Q: What does r²SCAN give for Si12O23 (space group P1)?
A: The crystallographic density Dx is 2.28 g/cm³, the signed distance to the hull of all other phases (positive above) is 37 meV/atom and the cohesive energy is 6.41 eV atom⁻¹.

Q: What does r²SCAN give for BiMg2InO6 (space group R3)?
A: The crystallographic density Dx is 6.61 g/cm³, the signed distance to the hull of all other phases (positive above) is -4 meV/atom and the cohesive energy is 4.51 eV atom⁻¹.

Task: estimate the r²SCAN result for Rb2ScInO4 (space group R-3m).
Answer: mean atomic volume 15.1 Å3/atom

Q: What does r2SCAN+rVV10 give for SrPtP (space group P6_3/mmc)?
A: The crystallographic density Dx is 8.00 g/cm³, the signed distance to the hull of all other phases (positive above) is 19 meV/atom, the cohesive energy is 5.10 eV atom⁻¹ and the D(EF) is 0.49 per eV per atom.

Task: estimate the r2SCAN+rVV10 result for LiCaYN2 (space group P3m1).
Answer: heat of formation -1.23 eV atom⁻¹

Task: estimate the r2SCAN+rVV10 result for Au2PbP2 (space group Cmcm).
Answer: computed energy gap 0.00 eV

Task: estimate the r2SCAN, from the optical spectrum result for MgHf2S4 (space group P2/m).
Answer: conduction-electron plasma energy 3.98 eV

Task: estimate the GGA-PBEsol result for SrIr2SiP (space group I4mm).
Answer: mean atomic volume 17.0 Å3/atom

Task: estimate the r²SCAN result for Na3H(OH)2 (space group Cm).
Answer: heat of formation -1.13 eV atom⁻¹

Q: What does PBEsol, for the best-conducting or the mean polarisation give for LiMgGe (space group Pmmn) (wavelength: 250, thickness: 10) (remark: above a zero of ε1 at 1.93 eV that is too damped to count)?
A: The lowest plasmon energy for the most conductive or the average polarisation is 13.67 eV.

Task: estimate the HSE06+D3 result for LiBaBi (space group Pnma).
Answer: net magnetization 0.00 μB/atom

Task: estimate the r²SCAN result for ScAuSi (space group P63mc).
Answer: net magnetization 0.00 μB/atom

Task: estimate the r2SCAN+D4, averaged at 300 K result for Zr2COI2 (space group P2/c).
Answer: average hole effective mass 0.94 m0

Task: estimate the an independent-particle absorption spectrum (r2SCAN+D4, shifted to HSE06's gap) result for ordered NbOI0.5Br1.5 (space group P1).
Answer: IPA optical dielectric constant 5.70 and computed energy of the absorption threshold above the fundamental gap 0.38 eV

Task: estimate the r²SCAN result for cesium tin triiodide (space group Cmmm).
Answer: m*_DOS,e 0.784 m0, m*e along the lightest axis 0.067 m0, maximum directional electron effective mass 5.476 m0, energy separation to the next conduction band at the CBM 0.37 eV, density of states effective mass of holes mdh 0.459 m0 and lowest hole effective mass in any crystal direction 0.126 m0

Q: What does PBEsol with Hubbard-I f levels give for Nd3HfSb5 (space group P63/mcm)?
A: The computed band gap in the Hubbard-I approximation (zero or set by a 4f level) is 0.0 eV.